DFT results

HSE06 predicts that calcium thiosilicate (Ca2SiS4) (Fddd, #70) has a calculated minimum direct band gap of 3.885 eV. vdW-DF-cx gives a 2D sheet of PbClI (P3m1, #156) (2 layers thick) a calculated minimum direct band gap of 2.791 eV. HSE06+D3 gives a 2D sheet of SnTeS4 (C2/m, #12) (1-layer-thick film) a calculated minimum direct band gap of 1.680 eV. HSE06 predicts that the Ba3Y2O6 (101) surface (I4/mmm, #139) (t_film = 4.3 Å) has a calculated minimum direct band gap of 3.626 eV.